| formula | symmetry | system | experiment | method | remark | result |
|---|---|---|---|---|---|---|
| LiCaAlN2 | #14 | - | - | HSE06 hybrid DFT | - | unit-cell edge length a 5.741 Å; b 6.839 Å; lattice constant c 5.777 Å |
| Ta2NbMoC3 | #160 | - | - | r2SCAN meta-GGA | - | unit-cell edge length a 3.098 Å; lattice constant c 30.48 Å |
| Nb5B2P | #69 | As_{P} center, 1/4 substitution | - | r2SCAN meta-GGA | - | unit-cell edge length a 8.797 Å; b 8.798 Å; lattice constant c 11.56 Å; mean distance between the dopant and its 10 nearest neighbours 2.716 Å; ΔV/V (per-atom volumes) 0.769 % |
| MgGeP2 | I-42d | - | - | r2SCAN meta-GGA | - | unit-cell edge length a 5.757 Å; lattice constant c 10.62 Å |
| CsCuCdSe2 | Cmme | - | - | r2SCAN meta-GGA | - | unit-cell edge length a 6.685 Å; b 14.69 Å; lattice constant c 6.118 Å |
| CaInAlF6 | #149 | - | - | HSE06 hybrid DFT | - | unit-cell edge length a 5.592 Å; lattice constant c 5.833 Å |
| infinite-layer SrCuO2 | - | - | a = 3.93, c = 3.43 Å (tetragonal) | r2SCAN meta-GGA | - | unit-cell edge length a 3.906 Å; lattice constant c 3.449 Å |
| HfZr4Se7Te3 | P3m1 | - | - | r2SCAN+D3(BJ) | - | unit-cell edge length a 3.829 Å; lattice constant c 31.96 Å |
| Ir3NiSi2 | #26 | Al_{Si} center (next to 9 Ir and 1 Ni), 1/8 substitution | - | r2SCAN meta-GGA | - | unit-cell edge length a 3.941 Å; b 7.492 Å; lattice constant c 5.260 Å; mean distance between the dopant and its 10 nearest neighbours 2.612 Å; ΔV/V (per-atom volumes) 0.047 % |
| Yb3Si5 | #157 | In_{Si} center (3-fold site), 1/15 substitution | - | r2SCAN meta-GGA | doubtful | unit-cell edge length a 6.549 Å; lattice constant c 4.252 Å; mean distance between the dopant and its 3 nearest neighbours 2.709 Å; ΔV/V (per-atom volumes) 0.044 % |
| Si2GeSn | R-3m | Co substituting for Si (next to 3 Ge and 1 Sn), 1 in 16 | - | r2SCAN meta-GGA | - | unit-cell edge length a 4.075 Å; lattice constant c 39.99 Å; mean distance between the dopant and its 4 nearest neighbours 2.353 Å; ΔV/V (per-atom volumes) -1.296 % |
| chalcopyrite AgGaS2 | #122 | Ge_{Ag} center, 1/8 substitution | - | r2SCAN meta-GGA | - | unit-cell edge length a 5.857 Å; lattice constant c 10.16 Å; mean distance between the dopant and its 4 nearest neighbours 2.611 Å; ΔV/V (per-atom volumes) 1.358 % |
| MoRh4Pt4 | I4/mmm | - | - | r2SCAN meta-GGA | - | unit-cell edge length a 8.194 Å; lattice constant c 3.894 Å |
| FePt3Cu4 | #2 | - | - | r2SCAN meta-GGA | - | unit-cell edge length a 2.710 Å; b 4.598 Å; lattice constant c 8.669 Å; crystallographic density D_x 13.99 g/cm³; average nearest-neighbor distance ⟨d_NN⟩ 2.614 Å; average distance from Fe to its 12 nearest neighbors 2.643 Å |
| In3Ga4P5As2 | #160 | - | - | r2SCAN meta-GGA | - | unit-cell edge length a 4.030 Å; lattice constant c 69.52 Å |
| ScSnO2 | #166 | - | - | r2SCAN meta-GGA | - | unit-cell edge length a 3.205 Å; lattice constant c 20.06 Å |
| LaCuGa | P31m | - | - | r2SCAN meta-GGA | - | unit-cell edge length a 7.186 Å; lattice constant c 4.188 Å |
| Ag3AuIn8 | #89 | - | - | DFT (PBEsol) | doubtful: the k-mesh, or the interpolation on it, may be too coarse | unit-cell edge length a 6.767 Å; lattice constant c 5.693 Å |
| NaHCN2 | #57 | P_{N} center (4-fold site), dopant: P, 6.25% | - | DFT (PBEsol) | - | unit-cell edge length a 3.510 Å; lattice constant c 6.589 Å; average distance from the dopant site to its nearest neighbor 1.426 Å; ΔV/V (per-atom volumes) 4.742 % |
| ScAu2Al | Fm-3m | Ga substituting for Al, 1 in 8 | - | r2SCAN meta-GGA | - | unit-cell edge length a 6.551 Å; mean distance between the dopant and its 8 nearest neighbours 2.904 Å; ΔV/V (per-atom volumes) 0.114 % |
| Pb3CdTeSe3 | #99 | - | - | HSE06 hybrid DFT | - | unit-cell edge length a 4.396 Å; lattice constant c 12.12 Å; crystallographic density D_x 7.788 g/cm³; average nearest-neighbor distance ⟨d_NN⟩ 2.925 Å; average distance from Te to its 6 nearest neighbors 3.114 Å |
| Ge2OF4 | #9 | - | - | r2SCAN+rVV10 | - | unit-cell edge length a 5.457 Å; b 18.70 Å; lattice constant c 5.239 Å |
| Sc4AgAl3 | #47 | - | - | r2SCAN meta-GGA | - | unit-cell edge length a 3.403 Å; b 4.784 Å; lattice constant c 9.588 Å |
| ScSb | #194 | - | - | r2SCAN meta-GGA | - | unit-cell edge length a 4.160 Å; lattice constant c 13.73 Å; crystallographic density D_x 5.384 g/cm³; average nearest-neighbor distance ⟨d_NN⟩ 2.942 Å; shortest interatomic distance d_min 2.932 Å |